With r²SCAN+U, we obtain for Ca1 F10 Mn2 (C2) a conduction-band effective mass along c of 0.59 m_0 and a me*[010] of 24 m_0.